Calculated properties

SnZnNa₂SSe₃ in Cm was studied in MS0, where its effective mass of electrons equals 0.21 m₀.
M'-type TaLuO₄ (under biaxial strain of -1.5% in the (010) plane) was studied in SCAN, where its effective mass of electrons equals 1.88 m₀.